Computed values

According to DFT-r2SCAN, Y3AgIn2 (P4/mmm) (remark: metallic, and in good metals electrons carry most of the heat) has a K/G of 2.07, a longitudinal sound velocity v$_{L}$ of 4.06 km/s, a transverse wave speed c$_{T}$ of 2.20 km/s, an average sound velocity of 2.46 km/s, a T$_{D}$ of 248 K and a theoretical minimum κ$_{L}$ of 0.54 W m⁻¹ K⁻¹.